{"compound": "monoclinic La2BiO5 (lanthanum bismuth oxide)", "space_group": "C2", "system": "O_i× center, 32-site supercell", "method": "r2SCAN+D3(BJ)-ATM", "computed widest band gap in the vicinity of the Fermi level [eV]": 1.562, "computed energy of the lowest unoccupied state relative to the highest occupied state [eV]": 1.562}
{"compound": "In3AsSb2", "space_group": "Cmc21", "system": "(100) surface, 8.7 Å film", "method": "WC", "work function Φ [eV]": 4.27}
{"compound": "Ni2Si", "space_group": "P4/nmm", "system": "(100) surface, 8.5 Å film", "method": "PBEsol", "computed E_g [eV]": 0.00, "expt.": "bulk Ni2Si (Pnma): band gap 0 eV (metallic, no gap)"}
{"compound": "Sr8AsP5", "space_group": "I-4", "system": "neutral Sr vacancy (site 2 of 2), 28-atom cell", "method": "MGGAC", "near-Fermi-level density of states (DOS, window half-width ≈ 0.4 eV) [states/eV per atom]": 0.906}
{"compound": "rhombohedral intermetallic PtAu3(11-20) slab", "space_group": "R-3m", "system": "t_film = 4.3 Å", "method": "HSE06", "remark": "doubtful", "near-Fermi-level density of states (DOS, window half-width ≈ 0.2 eV) [states/eV per atom]": 0.487}
{"compound": "TaSiP", "space_group": "P4/nmm", "method": "PBEsol", "K_0 [GPa]": 190}
{"compound": "monoclinic Sr2GeNAs(010) slab", "space_group": "P21/m", "system": "t_film = 7.9 Å", "method": "PBEsol", "computed E_g [eV]": 0.20}
{"compound": "VRuIrGa", "space_group": "F-43m", "system": "(110) surface, 4.2 Å film", "method": "vdW-DF-cx", "computed E_g [eV]": 0.00}
{"compound": "orthorhombic Ta3MoSi2 (tantalum molybdenum silicide)", "space_group": "Fmm2", "method": "r2SCAN+SOC", "near-Fermi-level density of states (DOS, window half-width ≈ 0.2 eV) [states/eV per atom]": 0.700}
{"compound": "RuIr", "space_group": "P-6m2", "system": "Ni substituting for Ir (next to 12 Ir), 25% Ni", "method": "PBEsol", "remark": "doubtful: the average over energy may be far from the value at the Fermi level itself, and can even change the other way", "near-Fermi-level density of states (DOS, window half-width ≈ 0.4 eV) [states/eV per atom]": 0.984}
{"compound": "Ni4AuZn3", "space_group": "Pmma", "system": "neutral Au-on-Zn antisite (site 2 of 3), 32-atom cell, from the pure elements", "method": "HSE06", "remark": "doubtful: it includes the strain energy of another functional's geometry", "formation enthalpy [eV]": 0.86}
{"compound": "hexagonal Ti2PBi", "space_group": "P63/mmc", "method": "PBEsol", "K_0 [GPa]": 114}
{"compound": "CaVO3 (calcium vanadium oxide)", "system": "(100)-oriented film, roughly 8 angstroms thick", "method": "HSE06", "net magnetization [μB/atom]": 0.20}
{"compound": "cubic intermetallic CoRh7Al8", "space_group": "Fd-3m", "system": "well-separated dopants", "method": "r2SCAN", "near-Fermi-level density of states (DOS, window half-width ≈ 0.4 eV) [states/eV per atom]": 0.321, "pair binding energy (negative = bound) [eV]": 0.016}
{"compound": "tetragonal Zr4GeSi", "space_group": "P4/mcc", "system": "Kr_i× center, relative to the pure elements, supercell of 24 atoms", "method": "PET-OMat-S (machine-learned potential)", "formation enthalpy [eV]": 6.05}
{"compound": "monoclinic NbCl3Br", "space_group": "C2/m", "system": "Cu_i× center, 30-site supercell", "method": "LDA", "M_tot per cell [Bohr magnetons]": 1, "largest atomic spin magnetic moment [Bohr magnetons]": 0.275}
{"compound": "tetragonal intermetallic Ni5Cu4(001) slab", "space_group": "I4/mmm", "system": "t_film = 7.0 Å", "method": "HSE06", "remark": "doubtful: the cells may be in different spin or electronic states, so their differences needn't come from the stated change", "near-Fermi-level density of states (DOS, window half-width ≈ 0.2 eV) [states/eV per atom]": 0.220, "degree of spin polarisation around E_F [%]": 15.88, "largest atomic spin magnetic moment [Bohr magnetons]": 0.970}
{"compound": "Sn2GeTe4", "space_group": "P-1", "system": "neutral Te vacancy (5-fold site), 35-atom cell, from the pure elements", "method": "HSE06", "remark": "doubtful: it includes the strain energy of another functional's geometry", "formation enthalpy [eV]": 0.69}
{"compound": "tetragonal intermetallic Au4Ag3Al", "space_group": "P4/mmm", "system": "Va_Au× center (12-fold site), 32-site supercell", "method": "PBEsol", "near-Fermi-level density of states (DOS, window half-width ≈ 0.4 eV) [states/eV per atom]": 0.282}
{"compound": "orthorhombic Al6Rh2NiCo2Ru", "space_group": "Pmm2", "method": "MACE-MPA-0 (machine-learned potential)", "mean atomic volume [Å³/atom]": 12.7}
{"compound": "tetragonal intermetallic MgZr4Rh5(110) slab", "space_group": "P4/mmm", "system": "t_film = 9.2 Å", "method": "HSE06", "work function Φ [eV]": 4.02}
{"compound": "zinc-blende BP", "space_group": "F-43m", "system": "Mn_B center, substitution level 1/27", "method": "TPSS", "remark": "doubtful: it includes the strain energy of another functional's geometry", "substitutional energy [eV]": 3.00}
{"compound": "MnAl12", "space_group": "Im-3", "system": "Fe substituting for Mn, 1 in 4", "method": "WC", "remark": "doubtful: it includes the strain energy of another functional's geometry", "substitutional energy [eV]": 0.10}
{"compound": "LaScSn6", "space_group": "P4/mmm", "system": "neutral Sc-on-Sn antisite (next to 4 Sc and 8 Sn), 32-atom cell, from the pure elements", "method": "HSE06", "remark": "doubtful: it includes the strain energy of another functional's geometry", "formation enthalpy [eV]": -1.47}